First-principles data

2×1-reconstructed silicon (100) surface with each dimer capped by one OH and one H, every OH at the same end along the row, reaction O-H* + O-InMe2* → (O)2InMe* + CH4 (later ligand exchange; following O-H* + InMe3 → O-InMe2* + CH4; the grafted In is bonded to one O and one OH of the surface), A_cell = 1.18 nm² / HSE06-D3(BJ)//r²SCAN+rVV10 (remark: its k-points omit Γ, so the gap may be too wide) / calculated thin-slab Eg including surface states prior to reaction 1.95 eV / energy of the slab's highest occupied state with respect to vacuum prior to reaction -4.96 eV / energy of the slab's lowest unoccupied state relative to the vacuum level before reaction -3.02 eV / calculated thin-slab Eg at the TS including surface states 1.95 eV / calculated final-state band gap Eg of the thin slab (with surface states, without any gas-phase product) 1.91 eV / E_HOMO (slab, vs. vacuum, after reaction, any gas product removed) -4.75 eV
otherwise pristine AlN(101̄0) surface, reaction GaCl2* + H* → GaCl* + HCl(g) (elimination from an adsorbed fragment; the group's Cl leaves with the other site's H) at two bonded surface atoms (Al-H and N-GaCl2), A_cell = 1.23 nm² / HSE06-D3(BJ)//r²SCAN+rVV10 (remark: its k-points omit Γ, so the gap may be too wide; the surface rearranged as it relaxed) / calculated thin-slab Eg including surface states prior to reaction 3.73 eV / energy of the slab's highest occupied state with respect to vacuum prior to reaction -6.31 eV / energy of the slab's lowest unoccupied state relative to the vacuum level before reaction -2.59 eV / calculated final-state band gap Eg of the thin slab (with surface states, without any gas-phase product) 3.58 eV / E_HOMO (slab, vs. vacuum, after reaction, any gas product removed) -6.27 eV / energy of the slab's lowest unoccupied state relative to the vacuum level after reaction and removal of any gas-phase product -2.68 eV